Simulation summary

When sodium incorporated on the cadmium sublattice in cubic ordered Mg0.75Cd0.25Te in P-43m, cubic (ordered phase of the alloy) is calculated with DD-RSH-CAM, the shortest Na–Te bond length, q = +1 is 2.83 Å, the Na off-site displacement, q = +1 is 0.75 Å, the shortest Na–Te bond length, q = 0 is 2.93 Å, the Na off-site displacement, q = 0 is 0.01 Å, the shortest Na–Te bond length, q = -1 is 2.95 Å and the Na off-site displacement, q = -1 is 0.03 Å.